Simulation summary

r2SCAN meta-GGA run on wurtzite BeO (space group P6_3mc) (remark: the highest of several in any direction) finished: zone-center LO phonon frequency = 1106 cm-1 [experimental value: zone-centre LO phonon = 1085 cm⁻¹ (wurtzite, single crystal, A1)]
HSE06 hybrid DFT run on perovskite KCuF3 (space group I4/mcm) (remark: the highest of several in any direction) finished: zone-center LO phonon frequency = 546 cm-1
HSE06 hybrid DFT run on ferroelectric SrBi2Nb2O9 (remark: the highest of several in any direction) finished: zone-center LO phonon frequency = 903 cm-1
B3LYP run on scheelite-type BaMoO4 (remark: the highest of several in any direction) finished: zone-center LO phonon frequency = 913 cm-1
r2SCAN0 run on CdCl2 (space group R-3m) (remark: the highest of several in any direction) finished: zone-center LO phonon frequency = 239 cm-1
PBE0 run on CuFeS2 (space group I-42d) (remark: the highest of several in any direction) finished: zone-center LO phonon frequency = 399 cm-1
HSEsol run on Cr2O3 (space group R-3c) (remark: the highest of several in any direction) finished: zone-center LO phonon frequency = 769 cm-1
r2SCAN+rVV10 run on rocksalt EuTe (remark: the same as its TO mode, since it is a metal in this method) finished: zone-center LO phonon frequency = 116 cm-1 [experimental value: EuTe (phase not stated): zone-centre LO phonon = 145 cm⁻¹ (1.8 K, resonant Raman scattering)]
rVV10 run on CdO (space group Fm-3m) (remark: the same as its TO mode, since it is a metal in this method) finished: zone-center LO phonon frequency = 239 cm-1 [experimental value: zone-centre LO phonon = 65.5 meV]
RPBE run on FeSb2O4 (space group P4_2/mbc) (remark: the highest of several in any direction) finished: zone-center LO phonon frequency = 647 cm-1
DFT-LDA run on orthorhombic Sb2Se3 (space group Pnma) (remark: the highest of several in any direction) finished: zone-center LO phonon frequency = 214 cm-1
r2SCANh run on NdVO4 (space group I41/amd) (remark: the highest of several in any direction) finished: zone-center LO phonon frequency = 974 cm-1